DFT results

rhombohedral LaBiSc2O6 [R32], at 7.5 gigapascals by PBEsol => average volume per atom 12.5 Å3/atom
SnSi5C4Ge2 [P3m1] by PBE => unit-cell parameter a 3.409 angstrom, lattice constant c 17.41 angstrom, ρ 4.286 g/cm³, ⟨d_NN⟩ 1.991 angstrom, minimum distance from Sn to its nearest neighbors 2.135 angstrom, longest Sn bond length in the first coordination shell 2.135 angstrom